First-principles data

According to HSE06, K2NaH2IO6·4H2O in P-1, No. 2 has a theoretical least direct gap of 4.76 eV, a theoretical band gap with spin-orbit coupling of 4.76 eV and a theoretical least direct gap with spin-orbit coupling of 4.76 eV. At the HSE06 level, C5H6N2OSe in P21/c shows a theoretical least direct gap of 3.40 eV and a theoretical band gap with spin-orbit coupling of 3.20 eV. According to HSE06, RbPbCoCl5 (rubidium lead cobalt chloride) in C2/c, No. 15 has a theoretical least direct gap of 4.01 eV and a theoretical band gap with spin-orbit coupling of 3.86 eV. At the r²SCAN level, Eu(SeO3)Br in Pnma, No. 62 shows a theoretical least direct gap of 0.40 eV.